## Hf3 S2 Se2 Te2 (P3m1)
DFT (r2SCAN) results
density of states N(E) averaged over approximately E_F ± 0.2 eV: 0.158 states/eV per atom

## Cr1 Pt1 (Pmma)
BEEF-vdW results
total magnetic moment per atom: 0.00 μB/atom

## Bi1 Rb1 S2 (R3m)
DFT (PBEsol) results
E_f: -0.79 eV/atom

## As2 Ca4 Cl1 I1 (R-3m)
DFT (PBEsol) results
cell volume per atom: 27.8 Å3/atom

## Al1 Cu3 Ir4 (I4/mmm)
PET-OMAD-S (machine-learned potential) results
bulk modulus: 246 GPa

## N4 Nb3 Ta1 (P2_1/m), at 3 GPa
DFT (PBEsol) results
cell volume per atom: 10.5 Å3/atom

## As2 Ba2 Mn1 N1 Ni1 (P1), spins parallel
DFT (PBEsol) results
unit-cell parameter a: 4.054 Å
b lattice parameter: 6.046 Å
length of lattice vector c: 6.682 Å
calculated density: 6.442 g/cm³
avg. NN distance r_NN: 2.240 Å

## C1 Ge3 Si2 Zr2 (Cmm2)
DFT (r2SCAN) results
density of states N(E) averaged over approximately E_F ± 0.2 eV: 0.388 states/eV per atom